Within r²SCAN+rVV10, the Pt(001)/P4mm-PbTiO3(001)/Pt(001) junction in short circuit (21 cation planes thick, ending in PbO, fcc Pt strained to fit the film, abrupt single-domain model, at the interface that the polarization points away from) (remark: not checked against measurements) is found to have an area-normalised count of contacts from film oxygen to electrode platinum of 6.6 per nm², a d_min(O_film–Pt_electrode) of 1.98 Å, an average O(film)–Pt(electrode) contact distance of 1.98 Å, an area-normalised count of contacts from film lead to electrode platinum of 6.6 per nm², a d_min(Pb_film–Pt_electrode) of 2.75 Å and an average Pb(film)–Pt(electrode) contact distance of 2.75 Å.